Simulation summary

Q: What does r²SCAN give for Cs3Ba(AsO4)2 in C2/m?
A: The μ0M is 0.040 T.

Q: What does r2SCAN+rVV10 give for K2ScNpSe4 in P2/m?
A: The μ0M is 0.21 T.

Q: What does r²SCAN give for MnRh4Ga3 in R-3m?
A: The μ0M is 0.50 T and the spin polarization at the Fermi level is 4 %.

Q: What does r²SCAN give for CaCu(CO3)2 in P-1?
A: The μ0M is 0.11 T.